Cu5Ge (copper germanide) in Cmmm, orthorhombic / DFT (r2SCAN) / Cu-projected ⟨ωph⟩ 155 1/cm / Ge-projected ⟨ωph⟩ 152 1/cm
La-Ru compound La3Ru in Pnma, orthorhombic / DFT (r2SCAN) / La-projected ⟨ωph⟩ 77 1/cm / Ru-projected ⟨ωph⟩ 73 1/cm
NiV(PO4)2 in P21/m / r²SCAN+U / Ni-projected ⟨ωph⟩ 211 1/cm / V-projected ⟨ωph⟩ 323 1/cm / P-projected ⟨ωph⟩ 627 1/cm / O-projected ⟨ωph⟩ 527 1/cm
ScGaAl2S6 (scandium gallium aluminum sulfide) in C2/c, monoclinic / DFT (r2SCAN) / Sc-projected ⟨ωph⟩ 205 1/cm / Ga-projected ⟨ωph⟩ 125 1/cm / Al-projected ⟨ωph⟩ 324 1/cm / S-projected ⟨ωph⟩ 247 1/cm
Ba3Al2Ge2 (barium aluminum germanide) in Immm, orthorhombic / DFT (r2SCAN) / Ba-projected ⟨ωph⟩ 75 1/cm / Al-projected ⟨ωph⟩ 226 1/cm / Ge-projected ⟨ωph⟩ 118 1/cm
HoCuS2 (holmium copper sulfide) in Pnma, orthorhombic / DFT (r2SCAN) / Ho-projected ⟨ωph⟩ 104 1/cm / Cu-projected ⟨ωph⟩ 102 1/cm / S-projected ⟨ωph⟩ 249 1/cm
Sm3Cu3Sb4 (samarium copper antimonide) in I-43d, cubic / DFT (r2SCAN) / Sm-projected ⟨ωph⟩ 99 1/cm / Cu-projected ⟨ωph⟩ 148 1/cm / Sb-projected ⟨ωph⟩ 123 1/cm
Mg-Pt compound Mg2Pt in I4/mcm, tetragonal / DFT (r2SCAN) / Mg-projected ⟨ωph⟩ 225 1/cm / Pt-projected ⟨ωph⟩ 99 1/cm
Mg2CdTeSe2 in Cmc21 / r²SCAN+rVV10 / Mg-projected ⟨ωph⟩ 243 1/cm / Cd-projected ⟨ωph⟩ 96 1/cm / Te-projected ⟨ωph⟩ 103 1/cm / Se-projected ⟨ωph⟩ 136 1/cm
AgMn3O8 (silver manganese oxide) in C2/m, monoclinic / r²SCAN+U / Ag-projected ⟨ωph⟩ 123 1/cm / Mn-projected ⟨ωph⟩ 340 1/cm / O-projected ⟨ωph⟩ 407 1/cm
BaPt2S4 (barium platinum sulfide) in P21/m, monoclinic / DFT (r2SCAN) / Ba-projected ⟨ωph⟩ 70 1/cm / Pt-projected ⟨ωph⟩ 123 1/cm / S-projected ⟨ωph⟩ 288 1/cm
wurtzite GaSb in P63mc / r²SCAN+rVV10 / Ga-projected ⟨ωph⟩ 166 1/cm / Sb-projected ⟨ωph⟩ 129 1/cm
NaLiNb2O4 (sodium lithium niobium oxide) in P-3m1, trigonal / DFT (r2SCAN) / Na-projected ⟨ωph⟩ 251 1/cm / Li-projected ⟨ωph⟩ 326 1/cm / Nb-projected ⟨ωph⟩ 286 1/cm / O-projected ⟨ωph⟩ 466 1/cm
Mn-Co-Al compound MnCo4Al5 in P4/mmm, tetragonal / DFT (r2SCAN) / Mn-projected ⟨ωph⟩ 214 1/cm / Co-projected ⟨ωph⟩ 226 1/cm / Al-projected ⟨ωph⟩ 326 1/cm
Sr3VO6 (strontium vanadium oxide) in Cmc21, orthorhombic / DFT (r2SCAN) / Sr-projected ⟨ωph⟩ 133 1/cm / V-projected ⟨ωph⟩ 419 1/cm / O-projected ⟨ωph⟩ 377 1/cm
NiAs-type CrTe in P63/mmc, hexagonal / DFT (r2SCAN) / Cr-projected ⟨ωph⟩ 141 1/cm / Te-projected ⟨ωph⟩ 97 1/cm
BaPtRuO6 in P312 / DFT (r2SCAN) / average phonon frequency ⟨ω⟩ 338 1/cm / Debye characteristic temperature from the first moment of the phonon spectrum 649 K / width of the largest phonon bandgap 113 1/cm / zero-point energy 62.9 meV atom⁻¹ / mass-specific isochoric heat capacity at 298 K 0.329 J/g·K
Hf2ZrN4 (hafnium zirconium nitride) in Cmcm, orthorhombic / DFT (r2SCAN) / Hf-projected ⟨ωph⟩ 154 1/cm / Zr-projected ⟨ωph⟩ 193 1/cm / N-projected ⟨ωph⟩ 508 1/cm
SrMn3(PO4)3 in Imma, orthorhombic / r²SCAN+U / Sr-projected ⟨ωph⟩ 117 1/cm / Mn-projected ⟨ωph⟩ 221 1/cm / P-projected ⟨ωph⟩ 631 1/cm / O-projected ⟨ωph⟩ 499 1/cm
Cu2P7 (copper phosphide) in C2/m, monoclinic / DFT (r2SCAN) / Cu-projected ⟨ωph⟩ 147 1/cm / P-projected ⟨ωph⟩ 319 1/cm
BaSr2S3 (barium strontium sulfide) in P-3m1, trigonal / r²SCAN+rVV10 / Ba-projected ⟨ωph⟩ 94 1/cm / Sr-projected ⟨ωph⟩ 119 1/cm / S-projected ⟨ωph⟩ 194 1/cm
CaCoF6 (calcium cobalt fluoride) in R-3, rhombohedral / r²SCAN+U / Ca-projected ⟨ωph⟩ 208 1/cm / Co-projected ⟨ωph⟩ 390 1/cm / F-projected ⟨ωph⟩ 316 1/cm
YVS3 (yttrium vanadium sulfide) in Pnma, orthorhombic / DFT (r2SCAN) / average phonon frequency ⟨ω⟩ 213 1/cm / Debye characteristic temperature from the first moment of the phonon spectrum 409 K / width of the largest phonon bandgap 0 1/cm / zero-point energy 39.7 meV atom⁻¹ / mass-specific isochoric heat capacity at 298 K 0.479 J/g·K
half-Heusler TaCoSn / DFT (r2SCAN) / Ta-projected ⟨ωph⟩ 139 1/cm / Co-projected ⟨ωph⟩ 247 1/cm / Sn-projected ⟨ωph⟩ 168 1/cm
Sr2CoScPO3 in P4/nmm, tetragonal / DFT (r2SCAN) / Sr-projected ⟨ωph⟩ 131 1/cm / Co-projected ⟨ωph⟩ 194 1/cm / Sc-projected ⟨ωph⟩ 331 1/cm / P-projected ⟨ωph⟩ 287 1/cm / O-projected ⟨ωph⟩ 366 1/cm
Y2AgF7 (yttrium silver fluoride) in R-3m, rhombohedral / DFT (r2SCAN) / Ag-projected ⟨ωph⟩ 79 1/cm / Y-projected ⟨ωph⟩ 192 1/cm / F-projected ⟨ωph⟩ 268 1/cm
Ba2Co(AsO4)2 in P-1 / r²SCAN+U / Ba-projected ⟨ωph⟩ 95 1/cm / Co-projected ⟨ωph⟩ 206 1/cm / As-projected ⟨ωph⟩ 326 1/cm / O-projected ⟨ωph⟩ 429 1/cm
LaGaSe2 in Pm / r²SCAN+rVV10 / La-projected ⟨ωph⟩ 116 1/cm / Ga-projected ⟨ωph⟩ 133 1/cm / Se-projected ⟨ωph⟩ 136 1/cm
CuHgInTe3 (copper mercury indium telluride) in Cm, monoclinic / r²SCAN+rVV10 / Cu-projected ⟨ωph⟩ 123 1/cm / Hg-projected ⟨ωph⟩ 60 1/cm / In-projected ⟨ωph⟩ 114 1/cm / Te-projected ⟨ωph⟩ 112 1/cm
Ba2SrSb2 in P-3m1 / r²SCAN+rVV10 / Ba-projected ⟨ωph⟩ 80 1/cm / Sr-projected ⟨ωph⟩ 78 1/cm / Sb-projected ⟨ωph⟩ 90 1/cm
RbEuO2 (rubidium europium oxide) in R-3m, rhombohedral / DFT (r2SCAN) / Rb-projected ⟨ωph⟩ 92 1/cm / Eu-projected ⟨ωph⟩ 135 1/cm / O-projected ⟨ωph⟩ 307 1/cm
CaBiO3 (calcium bismuth oxide) in R3, rhombohedral / DFT (r2SCAN) / Ca-projected ⟨ωph⟩ 220 1/cm / Bi-projected ⟨ωph⟩ 126 1/cm / O-projected ⟨ωph⟩ 347 1/cm